{"formula": "bond scission of adsorbed CHNH that gives CH* and NH* on the Al-terminated (110) surface of Al3Ti", "xc": "rev-vdW-DF2", "remark": "this method missed its lab check", "E_TS − E_IS, with the adsorbed reactant as initial state [eV]": 0.53}
{"formula": "amorphous SiO2 surface bearing 4.1 OH groups per nm²", "case": "reaction O-H* + MoCp2H2 → O-MoH(C5H5)2* + H2 (MoCp2H2 = bis(cyclopentadienyl)dihydridomolybdenum) at a full inhibitor layer of bis(dimethylamino)dimethylsilane (bound by SiMe2(NMe2)2 + H* → SiC4H12N* + C2H7N; 2.1 per nm²), less one molecule per cell,, 10 Pa gas pressure, 1.45 nm² cell", "xc": "transition-state theory on HSE06-D3(BJ)//r2SCAN+rVV10", "remark": "not checked against measurements; a spectator ligand has slipped on or left its metal; includes a rearrangement of the surface; one patch of a glass that a learned potential made; the reference layer relaxed to a lower form; the slab has a lower form; with estimated vibrations", "log10 of the net rate per site in s⁻¹ at 150 °C, for this reaction in the absence of competing ones": -23.4, "log10 of the net rate per site in s⁻¹ at 250 °C, for this reaction in the absence of competing ones": -19.0, "log10 of the net rate per site in s⁻¹ at 350 °C, for this reaction in the absence of competing ones": -16.0}
{"formula": "cubic BAs", "sg": "F-43m", "case": "Ta atom occupying a B lattice site (Ta_B), chemical potentials referenced to the elemental phases", "xc": "rev-vdW-DF2 with HSE06 band edges", "remark": "not checked against measurements", "formation energy with the Fermi level at midgap [eV]": 4.73, "favored charge state for the Fermi level at the gap center [e]": 0.00}
{"formula": "TiN(100) (clean surface)", "case": "I atom (bonded to Ti of the surface; one of 2 alike) of intact adsorbed SiH2I2, surface coverage 0.86 nm⁻²", "xc": "RPBE ΔSCF on r2SCAN+rVV10 geometries", "remark": "not checked against measurements; partly dissociated, with a bond stretched by over 18%", "I 3d5/2 binding energy plus the adsorbate-free surface's work function minus the 3d5/2 binding energy of I bonded to Si in gaseous SiH2I2 [eV]": -4.54}
{"formula": "reaction iPr-amd* → CH3CH(CH3)NC(CH2)NCH(CH3)CH3* + H* on Ni/Si-terminated NiSi(111)", "case": "iPr-amd: N,N'-diisopropylacetamidinate", "xc": "harmonic transition-state theory on optB88-vdW//rev-vdW-DF2", "remark": "the same calculation in rev-vdW-DF2 missed its lab check on barriers", "log10 of the forward rate constant in s⁻¹ at 200 °C": 0.4, "log10 of the forward rate constant in s⁻¹ at 300 °C": 2.7, "log10 of the forward rate constant in s⁻¹ at 400 °C": 4.3, "log10 k_b (s⁻¹ per site, unit coverages) at 300 °C": 3.5}
{"formula": "Pbcn HfO2 (100) slab in vacuum (6 cation layers)", "case": "+3% biaxially strained bare slab, indexed to a 4.9 × 5.7 × 5.2 Å cell", "xc": "one-shot HSE06 on r2SCAN+rVV10 orbitals and geometries", "remark": "not checked against measurements; the k-mesh can miss a band edge", "electron affinity from the bulk CBM, averaged over both surfaces [eV]": 2.70}
{"formula": "molybdenum silicide (MoSi2)", "case": "(2 1 -1) surface, C11b structure, unreconstructed, vicinal to (110), second lowest-energy edge termination in PBEsol at midway chemical potentials, whose least coordinated atom is Si with 5 neighbours, with 1 more Si atom per period than the crystal and its terraces would have", "xc": "LDA on rescaled PBEsol geometries", "remark": "not checked against measurements", "vacuum work function [eV]": 5.18}
{"formula": "rock salt Al0.67Sc0.33N with Ga on 33.3% of the cation sites", "case": "stress-free, one quasi-random Sc16Al16Ga16N48 cell", "xc": "r2SCAN+rVV10", "effective coordination number of gallium": 5.8, "mean bond length of gallium atoms [Å]": 2.121, "effective coordination number of scandium": 5.9, "mean bond length of scandium atoms [Å]": 2.179, "effective coordination number of aluminum": 5.9, "mean bond length of aluminum atoms [Å]": 2.077}
{"formula": "[Ni(CN)(H2O)5]⁺ dissolved in water", "case": "octahedral, triplet, ligand bound by 1 C; ligand, in any protonation state: cyanide", "xc": "ωB97M-V/SMD//B3LYP-D4 with no outer waters", "highest occupied molecular orbital (HOMO) energy [eV]": -10.184, "energy of the lowest unoccupied molecular orbital (which may be diffuse) [eV]": 0.473, "continuum-model energy of solvation [kJ mol⁻¹]": -369.6, "dipole moment about the center of mass [D]": 10.75}
{"formula": "one added water molecule (whole or as two hydroxyls) in amorphous In-Zn oxide (In:Zn = 1:2)", "case": "at a site beside a void where it rests at charge 0 as two hydroxyls, with O bonded to Zn at 1.99 Å, Zn at 2.14 Å, In at 2.27 Å, and O bonded to Zn at 2.09 Å, In at 2.17 Å", "xc": "DFT-r2SCAN", "remark": "a learned potential made the glass; not checked against measurements, and a related check on crystals missed; one site in one model; includes a lasting rearrangement of the glass", "relative energy of the two-OH form (intact molecule taken as zero) [eV]": -1.16}
{"formula": "h-BN-like bulk AlN (layers kept flat) with 16.7 cat.% La filling consecutive basal planes one at a time", "case": "σ = 0, Al40La8N48 supercell", "xc": "r2SCAN+rVV10", "effective coordination number of aluminum": 4.2, "mean bond length of aluminum atoms [Å]": 1.969, "effective coordination number of lanthanum": 4.0, "mean bond length of lanthanum atoms [Å]": 2.249, "effective coordination number of nitrogen": 3.8, "mean bond length of nitrogen atoms [Å]": 1.972}
{"formula": "MoO2NBr* dissociation to MoO2N* and Br* on the Mo/N termination of β-Mo2N(001)", "xc": "rev-vdW-DF2", "remark": "this method puts whole depositions too far uphill", "reaction energy at infinite separation of the adsorbed species [eV]": -0.38}
{"formula": "β-Si3N4", "sg": "P63/m", "case": "Fe on Si's site, charge -2, 4 unpaired electrons, no free-carrier scattering, 1e20 defects/cm³, averaged over directions", "xc": "PBEsol (partly with r2SCAN force constants) + T-matrix and Boltzmann transport", "remark": "the same calculation in r2SCAN missed its lab check on dopants that give free carriers; the defect's scattering is probably a little low; leaves out scattering by the defect's spin or reorientation; may not be converged in the phonon mesh; this method makes the pure crystal's conductivity far too high; sensitive to a small gap between the defect's levels", "phononic thermal conductivity k_ph at 200 K [W/m-K]": 79.4, "phononic thermal conductivity k_ph at 400 K [W/m-K]": 47.4, "phononic thermal conductivity k_ph at 600 K [W/m-K]": 35.2}
{"formula": "transfer of one hydrogen atom from HCOOH* to the surface, leaving HCOO*, on Rh(111) initially covered with 1.9 Cp rings/nm²", "case": "slab area 1.57 × 10⁻¹⁴ cm² per cell", "xc": "optB88-vdW//rev-vdW-DF2", "remark": "the same calculation in rev-vdW-DF2 missed its lab check on clean surfaces' barriers", "activation energy of the reverse reaction from the separately adsorbed products [eV]": 0.99}
{"formula": "NiAl", "sg": "Pm-3m", "case": "off-center F on Ni's site", "xc": "RPBE", "remark": "not checked against measurements", "defect formation energy relative to the lowest-energy F site at the Ni-rich limit where a native defect becomes spontaneous [eV]": 0.00, "defect formation energy relative to the lowest-energy F site at the Al-rich limit where a native defect becomes spontaneous [eV]": 0.00, "E_f − E_f,min for F sites at mid-range chemical potentials [eV]": 0.00}
{"formula": "SiHCl3 adsorbed on W(110)", "xc": "optB88-vdW//rev-vdW-DF2", "remark": "the same calculation in rev-vdW-DF2 missed its lab check on binding energies; some starts fell apart, so it may be short-lived", "ΔG of adsorption at 200 °C and a pressure of 10 Pa, harmonic adsorbate model [eV]": 0.62, "ΔG of adsorption at 300 °C and a pressure of 10 Pa, harmonic adsorbate model [eV]": 0.86, "ΔG of adsorption at 400 °C and a pressure of 10 Pa, harmonic adsorbate model [eV]": 1.10}